When Hf3Zr2TiC3N3 (P31m) is calculated with rVV10 (remark: doubtful: it includes the strain energy of another functional's geometry), the mixing enthalpy with respect to P3m1 HfZrCN and P3m1 HfTiCN is 10.74 meV/atom.